- clean Co(0001), C atom (in C4H10Ga; bonded to 3 H and C; one of 2 alike) of reacted GaEt3 (split into C4H10Ga (on Co) and C2H5 (on Co)), surface concentration Γ = 1.19 nm⁻²: RPBE ΔSCF on r2SCAN+rVV10 geometries (remark: not checked against measurements; other products may be lower) C 1s BE shift referenced to C with 3 H and one C as bonded neighbours in triethylgallium vapour, after addition of the adsorbate-free substrate's work function -1.05 eV
- amorphous SiO2 with 4.1 OH per nm², C atom (in a molecule with no bond to the surface; bonded to 3 H and C; one of 4 alike) of intact adsorbed SiH2(NEt2)2, coverage 0.69 per nm²: r2SCAN ΔSCF on r2SCAN+rVV10 geometries (remark: not checked against measurements; one small patch, and a learned potential made the glass; the surface is metastable, as it has a lower form) core-level C 1s binding-energy shift (relative to C bonded to 3 H and C in gaseous SiH2(NEt2)2) -0.09 eV, initial-state part of the C 1s shift (relative to C bonded to 3 H and C in gaseous SiH2(NEt2)2) 0.44 eV, final-state (screening) part of the C 1s shift (relative to C bonded to 3 H and C in gaseous SiH2(NEt2)2) -0.53 eV
- clean RuAl(110), C atom (in C4H4S; bonded to H, C and S, and to Al and Ru of the surface) of reacted thiophene (rearranged), surface concentration Γ = 1.00 nm⁻²: r2SCAN ΔSCF on r2SCAN+rVV10 geometries (remark: not checked against measurements; other products may be lower) core-level C 1s binding-energy shift (relative to C bonded to H, C and S in gaseous thiophene, after adding the adsorbate-free surface's work function) -1.54 eV, initial-state part of the C 1s shift (relative to C bonded to H, C and S in gaseous thiophene, after adding the adsorbate-free surface's work function) 1.68 eV, final-state (screening) part of the C 1s shift (relative to C bonded to H, C and S in gaseous thiophene, after adding the adsorbate-free surface's work function) -3.22 eV
- 0.25 ML O(hcp)/Ru(0001)-(2×2), C atom (bonded to 3 H and Ga; C-Ga 1.97 Å; one of 2 alike) of intact adsorbed GaMe3, surface concentration Γ = 0.99 nm⁻²: PBEsol ΔSCF on r2SCAN+rVV10 geometries (remark: not checked against measurements; at best metastable, as a reacted form is lower) C 1s core-electron binding energy shift (ΔCEBE) from C attached to 3 H and one Ga in gaseous Me3Ga, with the substrate's pre-adsorption work function φ added -1.50 eV
- Cl-terminated Si(100)-(2×1) (one Cl per dimer atom), C atom (in C2H4; bonded to 2 H and C, and to Si of the surface; one of 2 alike) of reacted C2H4 (inserted into a surface Si-Si bond), surface concentration Γ = 0.85 nm⁻²: HSE06 ΔSCF on r2SCAN+rVV10 geometries (remark: not checked against measurements; other products may be lower) ΔBE(C 1s) vs. C bonded to 2 H and C in C2H4(g) -1.28 eV
- clean Si-Co-Si trilayer-terminated CoSi2(111), C atom (bonded to 3 H and C; one of 2 alike) of intact adsorbed acetone, surface concentration Γ = 0.91 nm⁻²: PBEsol ΔSCF on r2SCAN+rVV10 geometries (remark: not checked against measurements; a bond of the surface opens) core-level C 1s binding-energy shift (relative to C bonded to 3 H and C in gaseous acetone, after adding the adsorbate-free surface's work function) -1.73 eV
- hydroxylated monoclinic HfO2(-111) surface (2.3 terminal OH/nm², 2.3 bridging OH/nm²), C atom (bonded to O and 2 C) of intact adsorbed hexafluoroacetylacetone (enol), surface concentration Γ = 0.76 nm⁻²: HSE06 ΔSCF on r2SCAN+rVV10 geometries (remark: not checked against measurements; at best metastable, as a reacted form is lower; a bond of the surface opens) C 1s core-level shift vs. gas-phase hexafluoroacetylacetone (reference C bonded to O and 2 C, 1.23, 1.43 and 1.54 Å from its non-H neighbours) -2.39 eV
- F-terminated amorphous Al2O3 (7.2 F nm⁻²), C atom (bonded to H, N and C; one of 2 alike) of intact adsorbed pyridine, surface concentration Γ = 0.90 nm⁻²: PBEsol ΔSCF on r2SCAN+rVV10 geometries (remark: not checked against measurements; one small patch, and a learned potential made the glass; the surface is metastable, as it has a lower form) core-level C 1s binding-energy shift (relative to C bonded to H, N and C in gaseous pyridine) 1.28 eV
- SiO2 on 4H-SiC(11-20), C atom (bonded to 1 C at 1.31 Å and 2 Si at 1.83 to 1.84 Å; bonded to the added C; 6.4 Å into the 4H-SiC from the interface) at interstitial C (charge +1; spin moment 1 μB; 7.3 Å into the 4H-SiC from the interface) in a stack: r2SCAN ΔSCF on HSE06 geometries (remark: atoms' shifts narrowly missed their lab check; one small model of the interface; the mean of any spin-split line) C 1s CLS vs. the same atom with the defect absent 0.82 eV
- Mo(110), with half a layer of O in threefold hollows (2×1), C atom (in C8H10O2Ru; bonded to 2 H, C and Ru; one of 2 alike) of reacted tricarbonyl(2,3-dimethylbutadiene)ruthenium (split into C8H10O2Ru (on Mo and O) and CO (on Mo)), coverage 0.89 per nm²: r2SCAN ΔSCF on r2SCAN+rVV10 geometries (remark: not checked against measurements; other products may be lower) core-level C 1s binding-energy shift (relative to C bonded to 2 H, C and Ru in gaseous Ru(dmbd)(CO)3, after adding the adsorbate-free surface's work function) -0.87 eV, initial-state part of the C 1s shift (relative to C bonded to 2 H, C and Ru in gaseous Ru(dmbd)(CO)3, after adding the adsorbate-free surface's work function) 1.33 eV, final-state (screening) part of the C 1s shift (relative to C bonded to 2 H, C and Ru in gaseous Ru(dmbd)(CO)3, after adding the adsorbate-free surface's work function) -2.20 eV
- pristine NiSi(010) in the Pnma setting with b as the smallest lattice parameter, C atom (bonded to 3 H and Al) of intact adsorbed AlMe2Cl, surface concentration Γ = 0.89 nm⁻²: RPBE ΔSCF on r2SCAN+rVV10 geometries (remark: not checked against measurements; the thin slab distorts; the surface is metastable, as it has a lower form; at best metastable, as a reacted form is lower) C 1s core-level shift (CLS) referenced to C coordinated by 3 H and Al in the free AlMe2Cl molecule, aligned to the vacuum level by adding the adsorbate-free surface's work function -1.70 eV
- clean Al(111), C atom (in C2H6Si; bonded to 3 H and Si; one of 2 alike) of the adsorbed product of the step SiMe3* → SiMe2* + Me* (earlier: SiMe3(NMe2) dissociates at its bond to NMe2), surface concentration Γ = 0.91 nm⁻²: PBEsol ΔSCF on r2SCAN+rVV10 geometries (remark: not checked against measurements; the product may have lower forms) C 1s BE shift from C attached to 3 H and one Si in TMSDMA vapor, after addition of the adsorbate-free substrate's work function -1.74 eV
- a-InGaZnO4 (6.9 OH/nm²), C atom (in C10H14InO4; bonded to 3 H and C; one of 4 alike) of the adsorbed product of the step O-H* + In(acac)3 → O-In(acac)2* + Hacac, surface concentration Γ = 0.86 nm⁻²: HSE06 ΔSCF on r2SCAN+rVV10 geometries (remark: not checked against measurements; one small patch, and a learned potential made the glass; the surface is metastable, as it has a lower form; the product may have lower forms) core-level C 1s binding-energy shift (relative to C bonded to 3 H and C in gaseous In(acac)3) -0.54 eV
- 4H-silicon carbide (P63mc), Ta interstitial, 4H polytype, charge +3, atom: C with 3 Si at 1.86 to 1.98 Å and 1 Ta at 1.93 Å, 1.9 Å from the defect: r2SCAN ΔSCF (remark: such values missed their lab check) C 1s core-level shift relative to the same site in the perfect crystal 1.54 eV, C 1s binding energy minus its site-averaged value in the defect-free lattice 1.52 eV, C 1s initial-state CLS vs. the equivalent site in defect-free bulk 2.07 eV, screening contribution to the C 1s binding-energy shift with respect to the corresponding site in the pristine crystal -0.53 eV
- dimerized (100) surface of Si0.5Ge0.5 with (2×1) periodicity and one hydrogen atom adsorbed on each dimer atom, C atom (in C5H3F6O2; bonded to 2 C and O) of reacted hexafluoroacetylacetone (enol) (turned into C5H3F6O2 (with H from the slab, on Si)), surface concentration Γ = 0.82 nm⁻²: r2SCAN ΔSCF on r2SCAN+rVV10 geometries (remark: not checked against measurements; one random arrangement of the alloy; other products may be lower) C 1s core-level shift vs. gas-phase hexafluoroacetylacetone (reference C bonded to O and 2 C, 1.31, 1.36 and 1.52 Å from its non-H neighbours) -2.71 eV, initial-state part of the C 1s shift (relative to C bonded to O and 2 C in gaseous Hhfac, 1.31, 1.36 and 1.52 Å from its heavy neighbours) -1.49 eV, final-state (screening) part of the C 1s shift (relative to C bonded to O and 2 C in gaseous Hhfac, 1.31, 1.36 and 1.52 Å from its heavy neighbours) -1.22 eV
- pristine β-Si3N4(0001), C atom (in C4H11NSi; bonded to 3 H and N; C-N 1.51 Å) of reacted SiMe3(NMe2) (split into C4H11NSi (on N and Si), H (on N) and CH3 (on Si)), surface concentration Γ = 0.67 nm⁻²: HSE06 ΔSCF on r2SCAN+rVV10 geometries (remark: not checked against measurements; the surface is metastable, as it has a lower form; other products may be lower) E_B(C 1s) − E_B(C 1s of C bonded to 3 H and one N in SiMe3(NMe2) gas) 0.67 eV